Simulation summary

Compound; Symmetry; Case; Method; Result; expt.
PtSiGe; Pmn2_1, No. 31; -; MACE-MPA-0 (machine-learned potential); V/N 17.1 Å3/atom; -
ZnInY4; P4/mmm, No. 123; in the Y4AuZn lattice; SevenNet-0 (machine-learned potential); wavenumber of the lowest-lying optical phonon at the Brillouin zone centre (negative if imaginary) 38.18 1/cm; -
MoB2; Pmmn, No. 59; -; DFT-HSE06; "density of states within about 0.2 eV of the Fermi energy 0.168 states/eV per atom; G_Hill 241.1 GPa; Young's modulus (Voigt–Reuss–Hill average) 574.5 GPa; VRH Poisson's ratio 0.192; polycrystalline longitudinal elastic wave velocity vl 9.537 km/s; polycrystalline transverse sound velocity 5.890 km/s"; MoB2 (phase not stated): Young's modulus 569 GPa
PbRh4Y4Si3; I4mm, No. 107; -; DFT-PBEsol; wavenumber of the lowest-lying optical phonon at the Brillouin zone centre (negative if imaginary) 76.86 1/cm; -